| crystal | case | functional | remark | result |
|---|---|---|---|---|
| α-cristobalite SiO$_{2}$(101) surface with 4.9 single silanols/nm² | etch step (*NH)2(*O)SiF + CH3F(g) → (*NH)2SiF2 + *OCH3 (CH3F breaking the Si-O back bond; NH in place of two of the site's O neighbours), lateral cell size: 1.63 nm² | HSE06-D3(BJ)//r2SCAN+rVV10 | - | calculated energy gap E$_{g}$ of the thin slab with its surface states prior to the reaction 6.77 eV; highest occupied level of the slab relative to the vacuum level before reaction -8.09 eV; vacuum-aligned LUMO level of the starting slab -1.32 eV; calculated E$_{LUMO}$ − E$_{HOMO}$ of the reacted thin slab (surface states counted, any gas product removed) 6.75 eV; vacuum-referenced energy of the slab's highest occupied state after reaction and desorption of any volatile product -8.06 eV; lowest unoccupied energy level of the slab relative to vacuum after the reaction step and removal of any gaseous product -1.30 eV |
| Cl-terminated Si$_{0.5}$Ge$_{0.5}$(100)-(2×1) with one Cl per dimer atom | etch step Cl2(g) → Cl (held as an anion, near the surface but with no covalent bond to it) + Cl (on a further Ge and a further Si), with the surface's Ge-Si parted (the first reaction of Cl2 near the Si-Ge back bond of (*Ge)2(*GeCl)SiCl), near the site: one Ge that starts bonded to Si at 2.38, Ge at 2.44, Ge at 2.44 and Ge at 2.45 Å, 1.22 nm² cell | HSE06-D3(BJ)//r2SCAN+rVV10 | its k-points omit Γ, so the gap may be too wide; one random arrangement of the alloy | calculated energy gap E$_{g}$ of the thin slab with its surface states prior to the reaction 1.89 eV; highest occupied level of the slab relative to the vacuum level before reaction -6.60 eV; vacuum-aligned LUMO level of the starting slab -4.71 eV; calculated E$_{g}$ of the thin slab at the TS, surface states included 1.71 eV; calculated band gap of the thin slab with adsorbed products, including surface states 1.53 eV |
| (110)-oriented germanium in which every top surface atom carries one H atom | etch step (*Ge)GeF3 + H2O(g) → *GeH + GeF3(OH)(g) (H2O breaking the last Ge-Ge back bond; once the site has reacted with 2 HF), lateral cell size: 1.36 nm² | HSE06-D3(BJ)//r2SCAN+rVV10 | its k-points omit Γ, so the gap may be too wide; may include the relief of strain in an etched pit; other bonds change too | calculated E$_{LUMO}$ − E$_{HOMO}$ of the reacted thin slab (surface states counted, any gas product removed) 2.52 eV; vacuum-referenced energy of the slab's highest occupied state after reaction and desorption of any volatile product -5.19 eV; lowest unoccupied energy level of the slab relative to vacuum after the reaction step and removal of any gaseous product -2.67 eV |
| (NH$_{2}$ + H)/AlN(10$\bar{1}$0) at a coverage of one NH$_{2}$ on each surface Al and one H on each surface N | reaction N-AlMeCl* + NH2 → N-AlCl(NH2)* + Me (ligand's substitution by a radical; following N-H* + AlMe2Cl → N-AlMeCl* + CH4; the grafted Al is bonded to one N and one NH2 of the surface), computational cell spanning 0.93 nm^2 | HSE06-D3(BJ)//r2SCAN+rVV10 | - | calculated initial band gap E$_{g}$ of the thin slab with its surface states 4.94 eV; highest occupied level of the slab relative to the vacuum level before the reaction -6.44 eV; E$_{LUMO}$ − E$_{vac}$ of the slab before reaction -1.50 eV; calculated thin-slab band gap with surface states for the product surface after any gaseous product has desorbed 4.84 eV; vacuum-referenced highest occupied level of the reacted slab once any volatile product has desorbed -6.36 eV; slab LUMO energy relative to vacuum after the reaction step (any gaseous product removed) -1.53 eV |
| bare Cu2O(111) | reaction AlMe3 → AlMe2* + Me* (dissociative adsorption), 1.24 nm² cell | HSE06-D3(BJ)//r2SCAN+rVV10 | the reference surface relaxed to a lower form; the saddle covers only part of the step | calculated thin-slab E$_{g}$ at the TS including surface states 2.08 eV |
| dimer-reconstructed diamond(100)-(2×1) capped with one H per dimer atom | etch step (*C)2(*CH)CH + H2O(g) → (*C)2CH(OH) + *CH2 (H2O breaking the C-C dimer bond), lateral cell size: 1.01 nm² | HSE06-D3(BJ)//r2SCAN+rVV10 | its k-points omit Γ, so the gap may be too wide; the saddle may be that of another motion | calculated E$_{g}$ of the thin slab at the TS, surface states included 2.35 eV |
| 4H-SiC(000$\bar{1}$) surface with each topmost C atom terminated by one H atom | etch step (*Si)3CH + HF(g) + HF(g) → (*Si)3CF + HF(g) + H2(g) (HF replacing H, with a second HF as the proton's relay), lateral cell size: 0.98 nm² | HSE06-D3(BJ)//r2SCAN+rVV10 | on the hexagonally stacked one of this polytype's two terraces | calculated energy gap E$_{g}$ of the thin slab with its surface states prior to the reaction 3.52 eV; highest occupied level of the slab relative to the vacuum level before reaction -4.45 eV; vacuum-aligned LUMO level of the starting slab -0.93 eV; calculated E$_{LUMO}$ − E$_{HOMO}$ of the reacted thin slab (surface states counted, any gas product removed) 3.46 eV; vacuum-referenced energy of the slab's highest occupied state after reaction and desorption of any volatile product -4.90 eV; lowest unoccupied energy level of the slab relative to vacuum after the reaction step and removal of any gaseous product -1.44 eV |
| hydroxylated α-Al2O3(0001), with 15.3 bridging OH per nm² | reaction O-H* + O-Al(OiPr)2* → (O)2Al(OiPr)* + iPrOH (later ligand exchange; following O-H* + Al(OiPr)3 → O-Al(OiPr)2* + iPrOH; the grafted Al is bonded to one O and two OH of the surface), 1.37 nm² cell | HSE06-D3(BJ)//r2SCAN+rVV10 | - | calculated initial band gap E$_{g}$ of the thin slab with its surface states 5.52 eV; highest occupied level of the slab relative to the vacuum level before the reaction -6.36 eV; E$_{LUMO}$ − E$_{vac}$ of the slab before reaction -0.84 eV; calculated thin-slab E$_{g}$ at the TS including surface states 5.69 eV; calculated thin-slab band gap with surface states for the product surface after any gaseous product has desorbed 5.72 eV; vacuum-referenced highest occupied level of the reacted slab once any volatile product has desorbed -6.64 eV |
| β-Si3N4(0001) with 6.0 F and 6.0 NH per nm² | etch step (*N)2SiF2 + H2O(g) → (*N)SiF2(OH) + *NH (H2O breaking the Si-N back bond; once the site has reacted with 1 HF; the site also has a dative bond to *NH2), 1.50 nm² cell | HSE06-D3(BJ)//r2SCAN+rVV10 | one edge is a state of the slab's back; other bonds change too | calculated band gap of the thin slab with adsorbed products, including surface states 5.03 eV |
| (110) face of InAs with no preadsorbed species | etch step *In + *AsH2 + HBr(g) → *In-Br + AsH3(g) (HBr turning AsH2 into AsH3; once the site has reacted with 2 HBr), lateral cell size: 1.57 nm² | HSE06-D3(BJ)//r2SCAN+rVV10 | its k-points omit Γ, so the gap may be too wide | calculated energy gap E$_{g}$ of the thin slab with its surface states prior to the reaction 2.03 eV; highest occupied level of the slab relative to the vacuum level before reaction -6.08 eV; vacuum-aligned LUMO level of the starting slab -4.05 eV; calculated E$_{LUMO}$ − E$_{HOMO}$ of the reacted thin slab (surface states counted, any gas product removed) 1.92 eV; vacuum-referenced energy of the slab's highest occupied state after reaction and desorption of any volatile product -6.05 eV; lowest unoccupied energy level of the slab relative to vacuum after the reaction step and removal of any gaseous product -4.13 eV |
| hydroxylated β-Ga2O3(010), with 5.8 terminal OH and 5.8 bridging OH per nm² | etch step *Ga + *OH + HI(g) → *Ga-I + H2O(g) (HI turning OH into H2O), 1.37 nm² cell | HSE06-D3(BJ)//r2SCAN+rVV10 | - | calculated energy gap E$_{g}$ of the thin slab with its surface states prior to the reaction 4.62 eV; highest occupied level of the slab relative to the vacuum level before reaction -7.80 eV; vacuum-aligned LUMO level of the starting slab -3.18 eV; calculated E$_{LUMO}$ − E$_{HOMO}$ of the reacted thin slab (surface states counted, any gas product removed) 3.07 eV; vacuum-referenced energy of the slab's highest occupied state after reaction and desorption of any volatile product -6.78 eV; lowest unoccupied energy level of the slab relative to vacuum after the reaction step and removal of any gaseous product -3.70 eV |
| (10$\bar{1}$0) face of GaN with no preadsorbed species | etch step PF3(g) → F (on 1 Ga) + PF2 (on 1 Ga and 1 N), with the surface's Ga-N formed, and Ga-N parted (PF3 breaking its P-F bond), lateral cell size: 0.99 nm² | r2SCAN+rVV10 | - | calculated energy gap E$_{g}$ of the thin slab with its surface states prior to the reaction 1.92 eV; calculated band gap of the thin slab with adsorbed products, including surface states 2.05 eV |
| (001)-oriented silicon strained −3.0% in plane, with its 2×1 surface capped by hydrogen | neutral N atom on Si's site, computational cell spanning 2.22 nm^2 | HSE06-D3(BJ)//r2SCAN+rVV10 | includes a rearrangement of the surface; its k-points omit Γ, so the gap may be too wide | calculated gap of the thin slab with its surface states (with N in the ninth atomic layer) 1.09 eV; highest occupied level of the slab (with N in the ninth atomic layer, relative to vacuum) -4.88 eV; lowest unoccupied level of the slab (with N in the ninth atomic layer, relative to vacuum) -3.79 eV |
| fluorinated anatase TiO$_{2}$(101) with 5.2 terminal and 5.2 bridging F per nm² | etch step *TiF + *O + HF(g) + H2O(g) → *TiF-F + *O-H + H2O(g), where F is shared with Ti (HF splitting its H-F bond over TiF and O, with H2O as the proton's relay), at a site with one Ti that starts bonded to O at 1.86, O at 1.93, O at 1.93, O at 1.96, O at 2.00 and F at 1.98 Å, 1.16 nm² cell | HSE06-D3(BJ)//r2SCAN+rVV10 | the saddle covers only a later part of the step | calculated E$_{g}$ of the thin slab at the TS, surface states included 4.08 eV |
| hydroxylated monoclinic ZrO2(001), with 7.5 bridging OH per nm² | reaction O-H* + O-Ta(NMe2)4* → (O)2Ta(NMe2)3* + HNMe2 (later ligand exchange; following O-H* + Ta(NMe2)5 → O-Ta(NMe2)4* + HNMe2; the grafted Ta is bonded to two O of the surface), 1.07 nm² cell | HSE06-D3(BJ)//r2SCAN+rVV10 | - | calculated initial band gap E$_{g}$ of the thin slab with its surface states 3.59 eV; highest occupied level of the slab relative to the vacuum level before the reaction -5.26 eV; E$_{LUMO}$ − E$_{vac}$ of the slab before reaction -1.68 eV; calculated thin-slab E$_{g}$ at the TS including surface states 3.57 eV |
| amorphous Si2N2O with 1.7 NH2, 3.4 OH and 3.4 NH per nm² | etch step (*NH)2(*O)Si(OH) + HF(g) + H2O(g) → (*NH)2SiF(OH) + *OH + H2O(g) (HF breaking the Si-O back bond, with H2O as the proton's relay), at the Si that starts bonded to O at 1.62, O at 1.66, N at 1.70 and N at 1.73 Å, whose 1.66 Å bond breaks, 1.18 nm² cell | r2SCAN+rVV10 | one patch of a glass that a learned potential made; one site of one small amorphous model; the surface is metastable, as it has a lower form | calculated energy gap E$_{g}$ of the thin slab with its surface states prior to the reaction 4.44 eV; calculated E$_{g}$ of the thin slab at the TS, surface states included 4.26 eV |
| clean Si(111)-(2×2) adatom reconstruction | reaction SnCl4(g) → SnCl3* + Cl* (dissociative adsorption; SnCl3 goes to the Si rest atom and Cl to the Si adatom) at an adatom and the nearest rest atom (bare Si and bare Si), computational cell spanning 1.54 nm^2 | HSE06-D3(BJ)//r2SCAN+rVV10 | its k-points omit Γ, so the gap may be too wide | calculated initial band gap E$_{g}$ of the thin slab with its surface states 1.11 eV; highest occupied level of the slab relative to the vacuum level before the reaction -5.26 eV; E$_{LUMO}$ − E$_{vac}$ of the slab before reaction -4.15 eV; calculated thin-slab band gap including surface states with the products adsorbed 1.01 eV |
| bare GaSb(110) | etch step *SbH + HF(g) → F (on 1 Ga) + *SbH-H (HF splitting its H-F bond; once the site has reacted with 1 HF), 1.58 nm² cell | HSE06-D3(BJ)//r2SCAN+rVV10 | its k-points omit Γ, so the gap may be too wide | calculated energy gap E$_{g}$ of the thin slab with its surface states prior to the reaction 1.66 eV; highest occupied level of the slab relative to the vacuum level before reaction -5.46 eV; vacuum-aligned LUMO level of the starting slab -3.79 eV; calculated E$_{g}$ of the thin slab at the TS, surface states included 1.54 eV; calculated band gap of the thin slab with adsorbed products, including surface states 1.53 eV |
| amorphous HfO$_{2}$ with 6.7 × 10¹⁴ OH groups/cm² | reaction O-H* + HfCp(NMe2)3 → O-Hf(C5H5)(NMe2)2* + HNMe2 (first ligand exchange), computational cell spanning 1.19 nm^2 | r2SCAN+rVV10 | one patch of a glass that a learned potential made | calculated initial band gap E$_{g}$ of the thin slab with its surface states 4.26 eV; calculated thin-slab band gap with surface states for the product surface after any gaseous product has desorbed 2.69 eV |
| otherwise clean GaP(110) | reaction Cl* + H* → HCl(g) (recombinative desorption) at two top atoms that face each other across a trough (Ga-Cl and P-H), 1.25 nm² cell | HSE06-D3(BJ)//r2SCAN+rVV10 | its k-points omit Γ, so the gap may be too wide | calculated initial band gap E$_{g}$ of the thin slab with its surface states 2.31 eV; highest occupied level of the slab relative to the vacuum level before the reaction -6.26 eV; E$_{LUMO}$ − E$_{vac}$ of the slab before reaction -3.95 eV; calculated thin-slab band gap with surface states for the product surface after any gaseous product has desorbed 2.34 eV; vacuum-referenced highest occupied level of the reacted slab once any volatile product has desorbed -6.03 eV; slab LUMO energy relative to vacuum after the reaction step (any gaseous product removed) -3.69 eV |
| (000$\bar{1}$)-oriented 4H-SiC with its surface capped by H atoms | reaction Cl(g) + H* → HCl(g) (abstraction by a radical) at a surface C atom, computational cell spanning 0.98 nm^2 | HSE06-D3(BJ)//r2SCAN+rVV10 | its k-points omit Γ, so the gap may be too wide | calculated initial band gap E$_{g}$ of the thin slab with its surface states 3.82 eV; highest occupied level of the slab relative to the vacuum level before the reaction -4.52 eV; E$_{LUMO}$ − E$_{vac}$ of the slab before reaction -0.71 eV; calculated thin-slab band gap with surface states for the product surface after any gaseous product has desorbed 1.93 eV; vacuum-referenced highest occupied level of the reacted slab once any volatile product has desorbed -4.64 eV; slab LUMO energy relative to vacuum after the reaction step (any gaseous product removed) -2.71 eV |
| bare SnO$_{2}$ rutile (110) | etch step PF3(g) → F (on 1 Sn) + PF2 (on 1 O and 1 Sn) (PF3 breaking its P-F bond), lateral cell size: 1.29 nm² | HSE06-D3(BJ)//r2SCAN+rVV10 | sensitive to the slab's thickness | calculated energy gap E$_{g}$ of the thin slab with its surface states prior to the reaction 2.37 eV; highest occupied level of the slab relative to the vacuum level before reaction -8.66 eV; vacuum-aligned LUMO level of the starting slab -6.29 eV; calculated E$_{g}$ of the thin slab at the TS, surface states included 1.94 eV; calculated band gap of the thin slab with adsorbed products, including surface states 2.42 eV |